DFT results

thermal ALD of Mo on Mo(111) from MoCl4, then H2 (doses: 10 Pa for 2 s then 100 Pa for 10 s, with 5 s purges) was studied in a mean-field microkinetic model on r2SCAN+rVV10//rev-vdW-DF2 (worse than guessing on published processes) (remark: this model missed its lab check; no growth of Mo; that may be false, as this functional puts deposition too far uphill), where its net growth per cycle (GPC) of Mo at 100 °C equals 0.00 atoms/nm².